Calculated properties

* intermetallic NiAl5 (No. 65): DFT-PBE V/N 15.0 Å^3/atom
* intermetallic Fe3PtPd2 (No. 123): DFT-PBEsol total magnetic moment per atom 1.67 μB/atom
* Al4In7GaN12 (aluminum indium gallium nitride) (No. 156), neutral aluminum vacancy (site 1 of 2), 24 atoms per supercell, pure elements as reference: DFT (LDA) (remark: doubtful: it includes the strain energy of another functional's geometry) ΔE_f 8.46 eV
* ordered Si0.5Sn0.125Ge0.375 (No. 221): DFT-r2SCAN N(E) within ~0.4 eV of E_F 0.554 states/eV per atom
* γ-germanium(IV) nitride, gallium substitutional on germanium (4-fold site), site fraction 1/12: DFT (LDA) (remark: doubtful: the moment doesn't fit the electron count, so bands are partly filled on this k-mesh) net magnetic moment of the simulation cell (spin only) 0.886 μB, largest on-site spin moment 0.072 μB
* intermetallic LiHg3 (No. 194), (0001) face, thickness t = 7.2 Å: DFT-r2SCAN (remark: doubtful) average distance from each atom to its closest neighbor 3.072 Å, minimum interatomic distance 2.939 Å
* SnSSe (No. 156), ultrathin sheet, 5-layer-thick film: HSEsol (remark: doubtful) electron affinity (EA) 5.53 eV
* HfZr2TiO8 (hafnium zirconium titanium oxide) (No. 121): DFT-PBEsol calculated density 6.858 g/cc, average distance from each atom to its closest neighbor 1.979 Å, unit-cell parameter a 5.014 Å, unit-cell parameter c 10.34 Å, mean interatomic distance between zirconium and its 4 nearest neighbouring atoms 2.050 Å, mean interatomic distance between hafnium and its 4 nearest neighbouring atoms 2.173 Å
* ordered Hf0.25Zr0.75O2 (No. 25), neutral zirconium interstitial, 24 atoms per supercell, pure elements as reference: DFT-PBE (remark: doubtful: it includes the strain energy of another functional's geometry) ΔE_f 3.31 eV
* BN (P-6m2), sheet, 4 layers: revTPSS (remark: doubtful) electron affinity (EA) 1.38 eV [expt.: BN (cubic, F-43m): electron affinity -0.3 eV]
* ordered Sn0.25Si0.75 (No. 166), neutral silicon vacancy (next to 1 Si and 3 Sn), periodic cell with 32 atoms: DFT-PBEsol N(E) within ~0.4 eV of E_F 0.203 states/eV per atom
* WRuN (tungsten ruthenium nitride) (No. 129), (100) face, thickness t = 5.7 Å: PBE+rVV10L (remark: doubtful: the cells may differ in a second way, such as a distortion that only some of them made, so their differences needn't come from the stated change) N(E) within ~0.2 eV of E_F 0.872 states/eV per atom